{"compound": "the aqueous equilibrium [Si(OH)4] + C7H6O3 ⇌ [Si(C7H5O3)(OH)3] + H2O", "system": "ligand, in any protonation state: salicylate", "method": "LC-ωPBE-D3(BJ)/SMD//B3LYP-D4 with no outer waters", "remark": "not checked against measurements, and ωB97M-V/SMD's mean absolute error on binding constants is 8.1 log units", "logarithmic equilibrium constant log K at 25 °C": -3.1}
{"compound": "the aqueous equilibrium [VO2(H2O)4]⁺ + C4H6O6 ⇌ [VO2(C4H6O6)(H2O)3]⁺ + H2O", "system": "ligand, in any protonation state: L-tartrate", "method": "r²SCAN-D4/SMD//B3LYP-D4 with 12 explicit outer waters", "remark": "not checked against measurements, and ωB97M-V/SMD's mean absolute error on binding constants is 1.8 log units", "logarithmic equilibrium constant log K at 25 °C": -1.9}